DFT results

HfS3 [Cmcm], N_{S}, on the 8g position, fractional coordinates 0.2, 0.91, 0.25 by HSE06 => (0/1-) acceptor level above the valence band 1.10 eV, (0/1-) acceptor level below the conduction band 0.69 eV
SrGa2As2 [P2/m], neutral Ga vacancy, site 2n at 0.39 0.5 0.72, Ga-rich by r²SCAN => formation enthalpy 2.08 eV
Nb2CP MAX phase, V_{Nb}^×, niobium chemical potential at its upper limit by r²SCAN => formation enthalpy 3.57 eV
Mg3HgSe4 [Pmn21], Se on Hg's site by HSE06 => (2+/1+) double donor level above the valence band 0.38 eV, (2+/1+) double donor level below the conduction band 2.19 eV, (1+/0) donor level above the valence band 0.72 eV, (1+/0) donor level below the conduction band 1.84 eV, (0/2-) transition level above the valence band 1.94 eV, (0/2-) transition level below the conduction band 0.63 eV
LaCo4Zn [P-6m2] by r²SCAN => formation energy from the elements 0.01 eV per atom
NdHO [P4/nmm], (201) slab, terminated by H3O3 over HO, from the bulk band edges by r²SCAN (remark: 4f levels left out) => E_vac − E_VBM 5.30 eV
CuGa3P2Se2 [P-4m2], neutral Ga vacancy, site 2f at 0.5 0.5 0.26, Ga-rich by r²SCAN => formation energy before relaxation 3.19 eV
Ti2MoSn [P4/mmm], (100) slab, terminated by half a layer of MoSn over 2 Ti by r²SCAN => isotropic surface stress f (tensile positive) 1.5 N/m
pyroxene NaGe2VO6, (100) slab, terminated by half a layer of NaV over O by r2SCAN+U => energy of occupied surface states above the valence band maximum 0.46 eV, isotropic surface stress f (tensile positive) -3.1 N/m
iridarsenite (IrAs2) [P21/c], (001) slab, terminated by As over As and Ir by r²SCAN => outward displacement of the outermost As atoms relative to the slab centre -0.27 Å
AlB2-type BaGa2 [P6/mmm], (0001) surface, ending in half a plane of Ba over 2 Ga by r²SCAN => work function 1.38 eV
Ba2Mg0.75Zn0.25TeO6 [Fm-3m], substitutionally disordered alloy by HSE06 => calculated electronic band gap 3.53 eV
hexagonal WC, Cr as a dilute alloying solute by r²SCAN (remark: it replaces W) => dissolution enthalpy under solute-saturated conditions 0.67 eV, ΔV -3.6 Å³ per solute atom
rock-salt BaS [Fm-3m], self-trapped electron by r2SCAN+rVV10 (remark: no self-trapped carrier was found) => trapping energy 0.00 eV
ordered La3PSe1.5S0.5 [C2/m], (001) slab, terminated by S over La by r2SCAN+rVV10 => work function 3.26 eV
tetragonal Mo5Si3 [I4/mcm], dilute Zr solute by r²SCAN (remark: it replaces Mo; with a chemical potential of -0.31 eV for the replaced atom) => solution energy relative to the elemental solute -0.95 eV